wolframite-type magnesium tungstate in P2/c, +1.6% biaxial strain in the (100) plane by AM05 → E(ε) − E(0) 4.186 meV/atom, mean in-plane normal stress in the tension-positive convention 3.677 GPa